Computed values

Ga3InP2Sb2 (Cmm2, orthorhombic) (P1 order) was studied in DFT (r2SCAN), where its ΔE vs. Cmm2 order equals 0.000 meV per atom.